Simulation summary

1. beta-gallium(II) sulfide, uniaxially strained by -0.75% along [11-20]: HSE06+D3 calculated band gap 2.57 eV; vs measured: unstrained GaS (P63/mmc): band gap 2.5 eV
2. monoclinic Fe1 O1 Se1 [P2_1/c], at p = 5 GPa: PBEsol+DMFT calculated band gap 0.58 eV
3. tetragonal Er1 Na1 O2 [I4_1/amd]: r²SCAN calculated band gap 2.05 eV
4. rhombohedral Li2 Na1 Rh3 S6 [R-3], uniaxially strained by +0.8% along [0001]: GGA-PBEsol calculated band gap 0.86 eV